At the HISS level, oxygen interstitial near the heterointerface of an amorphous Al₂O₃ film on amorphous InGaZnO₄ (1.5 Å into the amorphous InGaZnO4 from interface 2, bonded to 1 Al + 1 O at charge 0, bonded to 1 Al + 2 In at charge -2, Fermi level at the VBM of amorphous InGaZnO4, against O2 molecules) (remark: one site in one model; includes a wider rearrangement of the stack; not converged with the cell's size; not checked against measurements) shows a formation energy (charge -2) of 5.08 eV. According to binary-encounter-Bethe (BEB) theory on G0W0 levels//ωB97X-D3(BJ), gaseous CF2I (name: difluoroiodomethyl radical) (remark: not checked against measurements) has a total electron-impact ionization cross section at 70 eV of 8.71 Å², a total electron-impact ionization cross section at 100 eV of 8.61 Å², a total electron-impact ionization cross section at 200 eV of 7.06 Å², a total electron-impact ionization cross section at 500 eV of 4.29 Å² and a total electron-impact ionization cross section at 1000 eV of 2.65 Å². According to PBEsol, non-crystalline Co₃₅Al₆₅ (liquid-quenched, initial magnetic moments all aligned) (remark: a learned potential made the glass) has a shortest distance from Co to the nearest Co of 2.25 Å, a shortest distance from Co to the nearest Al of 2.23 Å and a shortest distance from Al to the nearest Al of 2.45 Å. At the level of a collision-limit estimate on r²SCAN-D4//PBE0-D3(BJ), the gas-phase reaction Ga(OAc)3 → Ga(OAc)2 + OAc (remark: not checked against measurements) shows a log10 of an upper bound on the high-pressure rate constant in s⁻¹ (200 °C) of -24.7, a log10 of an upper bound on the high-pressure rate constant in s⁻¹ (300 °C) of -16.8 and a log10 of an upper bound on the high-pressure rate constant in s⁻¹ (400 °C) of -11.2. At the ωB97M-V/SMD//B3LYP-D4 with no outer waters level, the aqueous conversion of [Ce(C3H3O4)(H2O)7]³⁺ (tricapped trigonal prismatic, singlet, ligand bound by 2 carboxyl O, protonated at carboxyl O) to [Ce(C3H4O4)(OH)(H2O)6]³⁺ (square antiprismatic, singlet, ligand bound by 1 carboxyl O, protonated at carboxyl O ×2) (balanced by liquid water; ligand, in any protonation state: malonate) (remark: not checked against measurements) shows a standard Gibbs energy change at 25 °C of 4.1 kJ/mol. At the r²SCAN with semicore states level, an O atom (bonded to 4 Zn at 1.91 to 2.08 Å) in amorphous Ga-Zn oxide (Ga:Zn = 1:2) (defect-free, quenched sample 4) (remark: such values missed their lab check; a learned potential made the glass) shows a quadrupole coupling C_Q of ¹⁷O of -2.41 MHz. At the r²SCAN+rVV10 level, the short-circuited W(110)/Pca2_1-ZrO₂(001)/W(110) heterostructure (8 cation planes thick, bcc W strained to fit the film, abrupt single-domain model, polarization counted from cubic fluorite, with 1/2 O removed and 1/2 N added for each outermost cation at its top interface, polarized away from the top interface, planes counted from the interface that the polarization points away from) (remark: not checked against measurements) shows a mean cation Bader charge in cation plane 1 of 2.45 e, a mean cation Bader charge in cation plane 2 of 2.68 e, a mean cation Bader charge in cation plane 3 of 2.68 e, a mean cation Bader charge in cation plane 4 of 2.68 e, a mean cation Bader charge in cation plane 5 of 2.68 e and a mean cation Bader charge in cation plane 6 of 2.68 e. At the HSE06 ΔSCF on r²SCAN geometries level, an O atom (neighbours In at 2.14 Å (which has 5 O), In at 2.15 Å (6 O), In at 2.21 Å (5 O), In at 2.38 Å (6 O); 2.42 Å from the defect) at an O vacancy (charge 0; the missing O was bonded to 4 In; nearest metals In at 2.0 Å, In at 2.2 Å, In at 2.5 Å, In at 2.5 Å and In at 3.4 Å) in amorphous In2O3 (remark: not checked against measurements; a learned potential made the glass; it may ionize in a larger cell) shows a core-level O 1s binding-energy shift (relative to its element's mean in the defect-free film) of -0.33 eV. At the r²SCAN on HSE06 geometries level, the aluminum-fluorine pair (Al_Ga–Fᵢ) in GaN (charge 0, spin 1/2, about Cs symmetry, nucleus: Al with 1 F at 1.72 Å and 3 N at 1.87 to 1.88 Å, part of the defect, 3.11 Å from the atom with the most spin) (remark: this charge is never the stable one; the isotropic part lacks core polarization) shows an isotropic ²⁷Al hyperfine coupling a of -2.38 MHz and an axial ²⁷Al hyperfine coupling b (A∥ = a + 2b) of 0.62 MHz. At the G0W0@ωB97X-D3(BJ)//ωB97X-D3(BJ) level, gaseous n-C5H12 (name: pentane) (remark: not checked against measurements) shows a binding energy of occupied level 13 (counted from the highest, with levels of like energy grouped) of 22.1 eV, a binding energy of occupied level 14 (counted from the highest, with levels of like energy grouped) of 24.1 eV and a binding energy of occupied level 15 (counted from the highest, with levels of like energy grouped) of 25.5 eV. According to HSE06, the strontium-hydrogen pair (Sr_Hf–Hᵢ) in HfZrO₄ [Pc, #7] (polar orthorhombic phase, Hf and Zr in alternate (001) planes, charge 0, spin 1/2, about C1 symmetry, nucleus: Zr with 7 O at 2.02 to 2.31 Å, 2.1 Å from the atom with the most spin) (remark: this charge is never the stable one; the isotropic part lacks core polarization) has an axial ⁹¹Zr hyperfine coupling b (A∥ = a + 2b) of 0.84 MHz. According to PBE0-D3(BJ) on r²SCAN+rVV10 geometries, the reaction As-As + HCl → As-Cl + H-As of one molecule with one As-As bond in amorphous As2Se3 (at one 2.5 Å bond picked as typical, with the attacked As bonded to 2 Se and 1 As, and the leaving As to 2 Se and 1 As at angles of 89° and 101° to the bond) (remark: the same calculation in r2SCAN+rVV10 missed its lab check on reaction energies; a learned potential made the glass) has a reaction energy (from the free gas and the empty glass, negative if favourable) of 0.27 eV.